[DFT (r2SCAN)] monoclinic Ag24Sb7NS32(100) surface (Cm): surface formation energy = 0.18 J/m^2
[r2SCAN+rVV10] monoclinic Cu3Ga3Te4Se2(610) surface (C2): surface formation energy = 0.54 J/m^2